Simulation summary

[r2SCAN meta-GGA] ZrAg2 [I4/mmm], on the lattice of YAg2: average DOS within approximately ±0.2 eV of the Fermi level = 0.598 states/eV per atom, average electron speed at the Fermi level = 2.232 10⁵ m/s, Drude plasma energy ħω_p averaged over directions = 1.912 eV, ω_p (basal plane) = 2.099 eV, bare c-axis plasma frequency ω_p,c = 1.470 eV, mean ρ_0 × λ over crystal directions = 39.66 10⁻¹⁶ Ω m²
[DFT-LDA] Ti2Au3 [C2/m]: average DOS within approximately ±0.2 eV of the Fermi level = 1.254 states/eV per atom, spin polarization P close to the Fermi level = 21.99 %, largest local spin magnetic moment μ_spin = 0.328 μ_B